Simulation summary

GaCo₁₄Fe (Cmmm, #65); r²SCAN; Bader volume averaged over Fe sites 10.7 Å^3; Bader volume averaged over Co sites 11.2 Å^3; Bader volume averaged over Ga sites 11.6 Å^3
ordered Hg₀.₅Cd₀.₅Te (P4̄m2, #115); r2SCAN+rVV10; Bader volume averaged over Hg sites 29.9 Å^3; Bader volume averaged over Cd sites 24.7 Å^3; Bader volume averaged over Te sites 42.0 Å^3
AgCs₂I (Cmcm, #63); r2SCAN+rVV10; Bader volume averaged over Cs sites 44.0 Å^3; Bader volume averaged over Ag sites 45.6 Å^3; Bader volume averaged over I sites 61.9 Å^3
Ni₁₀LaSi₂ (Immm, #71); r²SCAN; Bader volume averaged over La sites 17.9 Å^3; Bader volume averaged over Ni sites 11.5 Å^3; Bader volume averaged over Si sites 12.2 Å^3
Ga₂Mg₃La₂ (C2/m, #12); r²SCAN; Bader volume averaged over La sites 26.8 Å^3; Bader volume averaged over Mg sites 15.6 Å^3; Bader volume averaged over Ga sites 39.1 Å^3
Ta2Nb5W5 (C2/m); r²SCAN; Bader volume averaged over Ta sites 17.0 Å^3; Bader volume averaged over Nb sites 15.3 Å^3; Bader volume averaged over W sites 18.8 Å^3
Ag₅La₄Ba (P4/mmm, #123); r²SCAN; Bader volume averaged over Ba sites 29.8 Å^3; Bader volume averaged over La sites 25.0 Å^3; Bader volume averaged over Ag sites 31.8 Å^3
Hg3Al2Se6 (R3); r2SCAN+rVV10; Bader volume averaged over Hg sites 25.5 Å^3; Bader volume averaged over Al sites 6.7 Å^3; Bader volume averaged over Se sites 34.8 Å^3
GaZr₂Mg (P4/mmm, #123); r²SCAN; Bader volume averaged over Mg sites 6.6 Å^3; Bader volume averaged over Zr sites 22.1 Å^3; Bader volume averaged over Ga sites 28.7 Å^3
SnAg₆F₁₂ (R3̄, #148); r²SCAN; Bader volume averaged over Ag sites 18.4 Å^3; Bader volume averaged over Sn sites 9.3 Å^3; Bader volume averaged over F sites 14.0 Å^3
Zr3NbN3 (Cmcm); r²SCAN; Bader volume averaged over Zr sites 12.7 Å^3; Bader volume averaged over Nb sites 19.0 Å^3; Bader volume averaged over N sites 12.0 Å^3
Fe₈Hf₃Y (R3m, #160); r²SCAN; Bader volume averaged over Y sites 13.9 Å^3; Bader volume averaged over Hf sites 15.1 Å^3; Bader volume averaged over Fe sites 15.1 Å^3
RhMnGe (Ima2, #46); r²SCAN; Bader volume averaged over Mn sites 11.4 Å^3; Bader volume averaged over Rh sites 17.4 Å^3; Bader volume averaged over Ge sites 15.2 Å^3
Ca2Pd4Sn3Ge (P-4m2); r²SCAN; Bader volume averaged over Ca sites 15.0 Å^3; Bader volume averaged over Pd sites 23.5 Å^3; Bader volume averaged over Sn sites 23.5 Å^3; Bader volume averaged over Ge sites 20.8 Å^3
La4NiIr3 (Pmm2); r²SCAN; Bader volume averaged over La sites 22.0 Å^3; Bader volume averaged over Ni sites 20.7 Å^3; Bader volume averaged over Ir sites 27.2 Å^3
Pt₈Mn₂Ta (C2/m, #12); r²SCAN; Bader volume averaged over Ta sites 11.5 Å^3; Bader volume averaged over Mn sites 10.1 Å^3; Bader volume averaged over Pt sites 17.0 Å^3
U4PdGa12 (Im-3m); r²SCAN; Bader volume averaged over U sites 21.6 Å^3; Bader volume averaged over Pd sites 19.8 Å^3; Bader volume averaged over Ga sites 17.8 Å^3
BaIn2As2 (P21/m); r2SCAN+rVV10; Bader volume averaged over Ba sites 28.3 Å^3; Bader volume averaged over In sites 25.5 Å^3; Bader volume averaged over As sites 33.3 Å^3
CrSc₂K₃Se₆ (C2/m, #12); r2SCAN+rVV10; Bader volume averaged over K sites 20.7 Å^3; Bader volume averaged over Sc sites 10.8 Å^3; Bader volume averaged over Cr sites 11.2 Å^3; Bader volume averaged over Se sites 33.9 Å^3
Al₂CuTi (P4/mmm, #123); r²SCAN; Bader volume averaged over Ti sites 13.0 Å^3; Bader volume averaged over Cu sites 18.1 Å^3; Bader volume averaged over Al sites 13.4 Å^3
La₄Sb₃ (I4̄3d, #220); r2SCAN+rVV10; Bader volume averaged over La sites 25.6 Å^3; Bader volume averaged over Sb sites 41.3 Å^3
IrLaP (I4₁md, #109); r²SCAN; Bader volume averaged over La sites 20.1 Å^3; Bader volume averaged over Ir sites 22.9 Å^3; Bader volume averaged over P sites 19.0 Å^3
NpNa₅O₆ (C2/m, #12); r²SCAN; Bader volume averaged over Na sites 8.1 Å^3; Bader volume averaged over Np sites 13.2 Å^3; Bader volume averaged over O sites 16.7 Å^3
Cu₇Pt₄Rh (P3̄m1, #164); r²SCAN; Bader volume averaged over Rh sites 15.0 Å^3; Bader volume averaged over Pt sites 16.1 Å^3; Bader volume averaged over Cu sites 11.3 Å^3
NpUCsO₆ (Imma, #74); r2SCAN+U; Bader volume averaged over Cs sites 41.6 Å^3; Bader volume averaged over U sites 14.3 Å^3; Bader volume averaged over Np sites 15.2 Å^3; Bader volume averaged over O sites 17.0 Å^3
SnFe₂ (Pnma, #62); r²SCAN; Bader volume averaged over Fe sites 13.1 Å^3; Bader volume averaged over Sn sites 18.9 Å^3
Eu2TeI2 (R-3m); r2SCAN+rVV10; Bader volume averaged over Eu sites 22.1 Å^3; Bader volume averaged over Te sites 47.8 Å^3; Bader volume averaged over I sites 53.0 Å^3
BiYbCl₆ (C2, #5); r2SCAN+rVV10; Bader volume averaged over Yb sites 13.8 Å^3; Bader volume averaged over Bi sites 20.1 Å^3; Bader volume averaged over Cl sites 33.3 Å^3
CoHf₃C (Cmcm, #63); r²SCAN; Bader volume averaged over Hf sites 14.8 Å^3; Bader volume averaged over Co sites 21.5 Å^3; Bader volume averaged over C sites 14.0 Å^3
PaTl₂NaSe₄ (P2/m, #10); r2SCAN+rVV10; Bader volume averaged over Na sites 9.3 Å^3; Bader volume averaged over Tl sites 30.9 Å^3; Bader volume averaged over Pa sites 20.4 Å^3; Bader volume averaged over Se sites 34.6 Å^3
Ga₂Cu₂Ni₅ (C2/m, #12); r²SCAN; Bader volume averaged over Ni sites 11.2 Å^3; Bader volume averaged over Cu sites 11.3 Å^3; Bader volume averaged over Ga sites 11.7 Å^3
Rb5Cr2S6 (C2/c); r2SCAN+rVV10; Bader volume averaged over Rb sites 29.6 Å^3; Bader volume averaged over Cr sites 11.4 Å^3; Bader volume averaged over S sites 37.9 Å^3